{"formula": "Zr7ScPb8", "sg": "No. 8", "xc": "MS-B86bl", "remark": "doubtful: it includes the strain energy of another functional's geometry", "excess enthalpy over a mechanical mixture of Pnma ScPb and Pnma ZrPb [meV/atom]": -0.374}